[WC] Al5Ag (space group Pmma, #51): electronic DOS in a window of about ±0.4 eV centered on the Fermi energy = 0.358 states/eV per atom
[WC] Ti7CoCu8 (space group Pmm2, #25), +3% uniaxial strain along [001]: electronic DOS in a window of about ±0.4 eV centered on the Fermi energy = 0.676 states/eV per atom
[HSE06 hybrid DFT] Fe6C3N2 (space group R-3m, #166), at 6 GPa: electronic DOS in a window of about ±0.4 eV centered on the Fermi energy = 0.249 states/eV per atom
[HSE06 hybrid DFT] In7Pb5 (space group Pmm2, #25), +0.75% biaxial strain in the (001) plane: electronic DOS in a window of about ±0.4 eV centered on the Fermi energy = 0.423 states/eV per atom, average in-plane stress (σ_xx + σ_yy)/2 (tensile > 0) = 0.345 GPa
[rev-vdW-DF2] Nb2SnReSe8 (space group Cm), +0.75% uniaxial strain along [010] (remark: doubtful: the average over energy may be far from the value at the Fermi level itself, and can even change the other way): electronic DOS in a window of about ±0.4 eV centered on the Fermi energy = 0.426 states/eV per atom
[GGA-PBEsol] TiNbMoCu (space group Pmmm, #47), +1% biaxial strain in the (001) plane: electronic DOS in a window of about ±0.4 eV centered on the Fermi energy = 0.871 states/eV per atom, E(ε) − E(0) = 2.218 meV/atom, average in-plane stress (σ_xx + σ_yy)/2 (tensile > 0) = 2.513 GPa
[r2SCAN meta-GGA] Hf3Zr2RuN6 (space group P3m1): electronic DOS in a window of about ±0.4 eV centered on the Fermi energy = 0.302 states/eV per atom
[rVV10] V2TiReS8 (space group Pmm2, #25): electronic DOS in a window of about ±0.4 eV centered on the Fermi energy = 0.286 states/eV per atom, electron spin polarization in an energy window around E_F = 35.27 %, VRH shear modulus G = 28.59 GPa, VRH-averaged elastic modulus E = 72.81 GPa, largest on-site spin moment = 0.800 μB, Poisson's ratio (Voigt–Reuss–Hill average) = 0.273
[BEEF-vdW] HfTi2Te6 (space group P-31m, #162), P-31m order with 67% unlike pairs: electronic DOS in a window of about ±0.4 eV centered on the Fermi energy = 0.514 states/eV per atom
[r2SCAN meta-GGA] TaCoNiGa (space group P42/mmc, #131): electronic DOS in a window of about ±0.4 eV centered on the Fermi energy = 0.496 states/eV per atom, electron spin polarization in an energy window around E_F = -26.38 %, largest on-site spin moment = 1.208 μB
[OFR2] VWRu2Ni4Si10 (space group C2, #5): electronic DOS in a window of about ±0.4 eV centered on the Fermi energy = 0.296 states/eV per atom
[r2SCAN meta-GGA] Ru2Co3Si10 (space group R-3m, #166), at 5 GPa: electronic DOS in a window of about ±0.4 eV centered on the Fermi energy = 0.313 states/eV per atom
[GGA-PBEsol] LuFeNO (space group P4/mmm, #123), spins 90° spiral: electronic DOS in a window of about ±0.4 eV centered on the Fermi energy = 0.598 states/eV per atom, largest on-site spin moment = 3.172 μB, energy relative to the FM-initialized state = -12.25 meV per Fe atom
[r2SCAN meta-GGA] Sc4In2BN7 (space group I4mm, #107): electronic DOS in a window of about ±0.4 eV centered on the Fermi energy = 0.231 states/eV per atom
[v2-sregTM] Ba2Mg6PbSi2 (space group Cm, #8): electronic DOS in a window of about ±0.4 eV centered on the Fermi energy = 0.384 states/eV per atom
[AM05] Hf2MnPt9 (space group P4/mmm, #123), no spin: electronic DOS in a window of about ±0.4 eV centered on the Fermi energy = 1.065 states/eV per atom
[r2SCAN meta-GGA] 4H(b)-TaSe2, +2.4% biaxial strain in the (10-10) plane: electronic DOS in a window of about ±0.4 eV centered on the Fermi energy = 0.542 states/eV per atom
[r2SCAN meta-GGA] Al5N2PAs2 (space group R3m), R3m order with 20% unlike pairs: electronic DOS in a window of about ±0.4 eV centered on the Fermi energy = 0.043 states/eV per atom
[WC] TaNbZn4Tl2 (space group P4/mmm), -0.5% biaxial strain in the (110) plane: electronic DOS in a window of about ±0.4 eV centered on the Fermi energy = 0.315 states/eV per atom
[GGA-PBEsol] CrPt (space group Pmma, #51): electronic DOS in a window of about ±0.4 eV centered on the Fermi energy = 0.874 states/eV per atom, largest on-site spin moment = 1.514 μB [measured: CrPt (P4/mmm): ordered moment 2.2 μB (for Cr, neutron diffraction)]
[r2SCAN+D3(BJ)] Hf3Zr2VN6 (space group P3m1, #156), +2% biaxial strain in the (0001) plane: electronic DOS in a window of about ±0.4 eV centered on the Fermi energy = 0.420 states/eV per atom, E(ε) − E(0) = 16.61 meV/atom, average in-plane stress (σ_xx + σ_yy)/2 (tensile > 0) = 11.32 GPa
[v2-sregTM] YSe5 (space group Cmcm, #63): electronic DOS in a window of about ±0.4 eV centered on the Fermi energy = 0.484 states/eV per atom
[revTPSS] SrV2Al9 (space group P6/mmm, #191): electronic DOS in a window of about ±0.4 eV centered on the Fermi energy = 0.488 states/eV per atom
[GGA-PBEsol] Ba2CaScTi2O9 (space group P-3m1, #164): electronic DOS in a window of about ±0.4 eV centered on the Fermi energy = 0.485 states/eV per atom